First-principles data

HSE06 hybrid DFT predicts that NbNi6Ga (P4/mmm, #123) has a computed VBM–CBM gap of 0.00 eV.

PBEsol+SOC gives LuScSi (I4/mmm) a D(E) averaged from about 0.2 eV below to about 0.2 eV above EF of 1.203 states/eV per atom.